Simulation summary

Yb2Eu2Bi2O (space group I4/mmm) | DFT (PBEsol) (remark: 4f moments left out) | spin polarisation near the Fermi level 98.30 % | largest spin moment on one atom 6.615 μB
Ce$_{2}$PdPt$_{5}$Al$_{4}$ (space group Cmmm) | HSE06 hybrid DFT | spin polarisation near the Fermi level 3.54 % | largest spin moment on one atom 1.000 μB
TiCuAgF$_{8}$ (space group P3m1), under an applied pressure of 8 GPa | BEEF-vdW | spin polarisation near the Fermi level -20.43 %
FeI3 (space group P63/mcm), on the lattice of RuI3 | r2SCAN+rVV10 | spin polarisation near the Fermi level -0.42 % | largest spin moment on one atom 3.684 μB
MnFe$_{5}$CoGe (space group P2/m), biaxially strained by +3% in the (100) plane | r2SCAN meta-GGA | spin polarisation near the Fermi level -36.12 % | largest spin moment on one atom 3.008 μB | mean in-plane stress, positive in tension 9.610 GPa
UMn2Sn2 (space group I4/mmm) | DFT (PBEsol) (remark: not the ground state) | spin polarisation near the Fermi level 54.68 % | shear modulus (Hill average) 25.52 GPa | Young's modulus (Hill average) 70.28 GPa | elastic constant C11 109.0 GPa | elastic constant C12 104.0 GPa | elastic constant C13 74.83 GPa
RbTiBr$_{3}$ (space group P6$_{3}$/mmc), -2.4% biaxial (11$\bar{2}$0) strain at constant perpendicular cell length | DFT (PBEsol) (remark: doubtful) | spin polarisation near the Fermi level 71.60 %
Mn$_{23}$C$_{6}$ (space group Fm$\bar{3}$m), under an applied pressure of 1.5 GPa | DFT (PBEsol) (remark: doubtful: the cells may be in different spin or electronic states, so their differences needn't come from the stated change) | spin polarisation near the Fermi level 6.62 % | largest spin moment on one atom 1.763 μB
ordered Ti$_{0.75}$Hf$_{0.25}$Mn (space group Fmmm) | DFT (PBEsol) | spin polarisation near the Fermi level -43.93 % | largest spin moment on one atom 0.943 μB
Fe$_{3}$Sn$_{2}$Ge (space group P6/mmm), spin-parallel state | mTASK (remark: doubtful) | spin polarisation near the Fermi level -1.55 %
Ca$_{6}$VSO$_{7}$ (space group F$\bar{4}$3m) | DFT (PBEsol) | spin polarisation near the Fermi level 98.86 % | largest spin moment on one atom 0.854 μB
Y$_{2}$Co$_{6}$Al$_{3}$B (space group P$\bar{6}$m2) | r2SCAN meta-GGA (remark: doubtful) | spin polarisation near the Fermi level -40.15 % | largest spin moment on one atom 0.855 μB
TaRuPt$_{4}$ (space group F$\bar{4}$3m) | DFT-LDA | spin polarisation near the Fermi level 3.94 %
W$_{8}$Co (space group I4/mmm) | r2SCAN meta-GGA | spin polarisation near the Fermi level 16.58 %
PtCuF$_{4}$ (space group Immm) | DFT (PBEsol) | spin polarisation near the Fermi level -65.80 % | largest spin moment on one atom 0.387 μB
RuNi$_{2}$Cu$_{5}$ (space group C2/m) | MGGAC | spin polarisation near the Fermi level -32.87 % | largest spin moment on one atom 1.699 μB